First-principles data

wurtzite InAs (space group P63mc), (10-10) surface, 18.7 Å film / PBE (remark: doubtful: it includes the strain energy of another functional's geometry) / surface energy: 0.4 J/m² [lab value: InAs (F-43m): surface energy = 0.43 J/m² (single crystal, (110) face, indentation)]
2H-CuGaO<sub>2</sub> (space group P6<sub>3</sub>/mmc), F-for-O substitution, 1 in 16 / PBEsol / lattice constant a: 2.987 Å / lattice constant c: 11.53 Å / mean distance from the doped site to its 4 nearest neighbours: 2.090 Å / change in volume per atom: 2.183 %
AuInSn (0001) (space group R-3m), 15.3 Å film / PBE (remark: doubtful: it includes the strain energy of another functional's geometry) / surface energy: 0.4 J/m²
t-ZrO<sub>2</sub> / PBEsol / computed smallest direct gap: 4.132 eV [lab value: ZrO2 (tetragonal, P42/nmc): smallest direct gap = 5.87 eV (film, nanostructure, 5 nm layers in Al2O3 nanolaminate, Al2O3 absorption subtracted, optical transmission and reflection)]